rocksalt LaSe (Fm-3m, #225), neutral N_i, 32-atom cell by DFT (LDA) → density of states N(E) averaged over approximately E_F ± 0.4 eV 0.498 states/eV per atom